Calculated properties

Within rev-vdW-DF2, Br substituting for one Ru atom at a depth of 0.3 Å in Ru(10-11) (optimized geometry has Br off its nominal site) is found to have a height of Br above the clean surface's top atoms of 1.61 Å, a displacement of Br from the lattice site of 2.07 Å, a distance from Br to the nearest Ru of 2.53 Å, a Bader charge of Br of -0.35 e and a largest displacement of a host atom of 0.05 Å. Within rev-vdW-DF2, Br substituting for one W atom at a depth of 3.1 Å in W(100) is found to have a height of Br above the clean surface's top atoms of -3.30 Å, a displacement of Br from the lattice site of 0.23 Å, a distance from Br to the nearest W of 2.61 Å, a Bader charge of Br of -0.56 e and a largest displacement of a host atom of 0.08 Å. Br in place of one Rh atom 2.3 Å below the Al/Rh-terminated RhAl(110) surface was studied in rev-vdW-DF2 (remark: metastable, as the impurity lies over 1 eV lower away from the site), where its height of Br above the clean surface's top atoms equals -1.62 Å, its displacement of Br from the lattice site equals 0.64 Å, its distance from Br to the nearest Rh equals 2.62 Å, its distance from Br to the nearest Al equals 2.72 Å, its Bader charge of Br equals -0.77 e and its largest displacement of a host atom equals 0.58 Å. one bromine atom incorporated on the nickel sublattice of NiSi at 3.3 Å below the Ni/Si-terminated (010) face (shortest axis b, longest axis c) was studied in rev-vdW-DF2 (remark: metastable, as a structure with a displaced host atom lies lower), where its height of Br above the clean surface's top atoms equals -3.06 Å, its displacement of Br from the lattice site equals 0.70 Å, its distance from Br to the nearest Ni equals 2.29 Å, its distance from Br to the nearest Si equals 2.47 Å, its Bader charge of Br equals -0.57 e and its largest displacement of a host atom equals 0.92 Å. Within rev-vdW-DF2, Br in place of one Ta atom in the top plane of the Ta(110) surface (Br relaxes off the site) is found to have a height of Br above the clean surface's top atoms of 1.65 Å, a displacement of Br from the lattice site of 2.12 Å, a distance from Br to the nearest Ta of 2.67 Å, a Bader charge of Br of -0.64 e and a largest displacement of a host atom of 0.19 Å. Br substituting for one Cu atom at a depth of 1.8 Å in Cu(100) was studied in rev-vdW-DF2 (remark: metastable, as the impurity lies over 1 eV lower away from the site), where its height of Br above the clean surface's top atoms equals -1.60 Å, its displacement of Br from the lattice site equals 0.15 Å, its distance from Br to the nearest Cu equals 2.61 Å, its Bader charge of Br equals -0.38 e and its largest displacement of a host atom equals 0.28 Å. Br in place of one Rh atom 1.2 Å below the Rh(110) surface (Br relaxes off the site) was studied in rev-vdW-DF2, where its height of Br above the clean surface's top atoms equals 1.18 Å, its displacement of Br from the lattice site equals 2.38 Å, its distance from Br to the nearest Rh equals 2.61 Å, its Bader charge of Br equals -0.28 e and its largest displacement of a host atom equals 0.04 Å.